First-principles data

According to HSE06 hybrid DFT, In₃Pt₂RhLa₃ [P31m] has a near-Fermi-level density of states (DOS, window half-width ≈ 0.4 eV) of 0.593 states/eV per atom. At the GGA-PBEsol level, Cl_{F} (site 5 of 6) in AuAs₂F₁₂ [P1̄] (substitution level 1/24) shows a near-Fermi-level density of states (DOS, window half-width ≈ 0.4 eV) of 0.165 states/eV per atom. At the SCAN+rVV10 level, CrIr3 [P63/mmc] shows a near-Fermi-level density of states (DOS, window half-width ≈ 0.4 eV) of 0.617 states/eV per atom, a spin polarisation in the vicinity of the Fermi level of 44.28 % and a largest on-site spin moment of 1.492 μB. At the WC level, Bi_{Sb} in GaHf₆Sb₂ [P6̄2m] (substitution level 1/6) shows a near-Fermi-level density of states (DOS, window half-width ≈ 0.4 eV) of 0.406 states/eV per atom. According to r2SCAN meta-GGA, Ag_{Au}⁰ (site 1 of 3) in Ga₃AgAu₄Sr₂ [C222] (supercell size: 30 atoms) has a near-Fermi-level density of states (DOS, window half-width ≈ 0.4 eV) of 0.400 states/eV per atom. According to HSE06 hybrid DFT, RhZrMg₂ [F4̄3m] has a near-Fermi-level density of states (DOS, window half-width ≈ 0.4 eV) of 0.752 states/eV per atom. At the vdW-DF3-opt1 level, As substituting for Mg in AlB2-type MgB2 [P6/mmm] (1 in 18) shows a near-Fermi-level density of states (DOS, window half-width ≈ 0.4 eV) of 0.226 states/eV per atom. According to r2SCAN meta-GGA, Sn_{In}⁰ in SnIn₂AgSr [I4mm] (supercell size: 25 atoms) has a near-Fermi-level density of states (DOS, window half-width ≈ 0.4 eV) of 0.245 states/eV per atom. According to HISS, Y₂CuGeBi [P6₃/mmc] has a near-Fermi-level density of states (DOS, window half-width ≈ 0.4 eV) of 0.163 states/eV per atom. At the HSE06 hybrid DFT level, a two-dimensional crystal of Sn₂TaS₄Se₂ shows a near-Fermi-level density of states (DOS, window half-width ≈ 0.4 eV) of 0.171 states/eV per atom. According to r²SCAN+rVV10, Fe_{Co} in AgCoRuNb [Pmmm] (substitution level 1/8) has a near-Fermi-level density of states (DOS, window half-width ≈ 0.4 eV) of 0.557 states/eV per atom, a spin polarisation in the vicinity of the Fermi level of -20.56 %, a net μ_spin per cell of 9.2 μB and a largest on-site spin moment of 2.613 μB. According to GGA-PBEsol, Mo_{Nb} (next to 4 Ge, 4 Nb, 4 Ni and 1 Si) in Ni₂Nb₂GeSi [P4mm] (substitution level 1/8) has a near-Fermi-level density of states (DOS, window half-width ≈ 0.4 eV) of 0.680 states/eV per atom. According to GAM, TaTi₃N [Pm3̄m] has a near-Fermi-level density of states (DOS, window half-width ≈ 0.4 eV) of 0.661 states/eV per atom. According to GGA-PBEsol, Ba4SrB3N6 [Im-3m] has a near-Fermi-level density of states (DOS, window half-width ≈ 0.4 eV) of 0.460 states/eV per atom. At the DFT-LDA level, GaTi₂C [R3̄m] shows a near-Fermi-level density of states (DOS, window half-width ≈ 0.4 eV) of 0.417 states/eV per atom. According to HISS, Al_{Si} in Ni₃Mn₂Si [P6₃/mmc] (substitution level 1/6) has a near-Fermi-level density of states (DOS, window half-width ≈ 0.4 eV) of 0.289 states/eV per atom, a spin polarisation in the vicinity of the Fermi level of 4.33 %, a net μ_spin per cell of 55.39 μB and a largest on-site spin moment of 4.240 μB. At the r2SCAN meta-GGA level, Fe_{Mn} in MnCu₄Te₄ [I4̄2m] (substitution level 1/4) shows a near-Fermi-level density of states (DOS, window half-width ≈ 0.4 eV) of 0.444 states/eV per atom, a spin polarisation in the vicinity of the Fermi level of 29.59 %, a net μ_spin per cell of 14.14 μB and a largest on-site spin moment of 4.104 μB. At the vdW-DF level, As substituting for Si in Zr3SiC [Cmcm] (25% As) shows a near-Fermi-level density of states (DOS, window half-width ≈ 0.4 eV) of 0.587 states/eV per atom. At the r2SCAN meta-GGA level, a neutral Pt-on-Ge antisite in CaPt4Ge2 [P42/mnm] (28-atom cell) shows a near-Fermi-level density of states (DOS, window half-width ≈ 0.4 eV) of 0.411 states/eV per atom. According to rVV10, Nb₄N₃ [Fmmm] has a near-Fermi-level density of states (DOS, window half-width ≈ 0.4 eV) of 0.399 states/eV per atom. According to SG4, Sc6BiO12 [R-3] has a near-Fermi-level density of states (DOS, window half-width ≈ 0.4 eV) of 0.571 states/eV per atom. At the BEEF-vdW level, Au_{In}⁰ (site 1 of 2) in In₄AgAu₁₅ [P4/mmm] (supercell size: 40 atoms) shows a near-Fermi-level density of states (DOS, window half-width ≈ 0.4 eV) of 0.316 states/eV per atom. At the r2SCAN meta-GGA level, V_{Pd}⁰ in PdTlF₃ [Pm3̄m] (supercell size: 40 atoms) shows a near-Fermi-level density of states (DOS, window half-width ≈ 0.4 eV) of 0.217 states/eV per atom. According to HISS, Zr_{Ti} in Al₂AuTi [P4/mmm] (8.33% Zr substitution) has a near-Fermi-level density of states (DOS, window half-width ≈ 0.4 eV) of 0.345 states/eV per atom.